First-principles data

[r2SCAN with semicore states] amorphous oxide with a metal composition of In:Ga:Zn = 2:1:3, Zn atom (bonded to 4 O at 1.86 to 2.05 Å), quenched, defect-free, sample ID 4 (remark: such values missed their lab check; a learned potential made the glass): nuclear quadrupole coupling constant C_Q of ⁶⁷Zn = 27.0 MHz
[r2SCAN] diffusion of the pair of substitutional Ru and a vacancy on Al sites along the Σ3 (112)[1-10] symmetric tilt grain boundary in CsCl-type IrAl (remark: not checked against measurements; the defect's lowest form includes an antisite, and might come apart; not relaxed in its magnetic state): E_seg relative to the same defect in bulk IrAl (negative = bound) = -0.56 eV